Simulation summary

Ga₃S₇ [Cm] by r2SCAN+rVV10 -> density 3.12 g/cm³, energy above competing phases 34 meV/atom, cohesive energy 3.64 eV/atom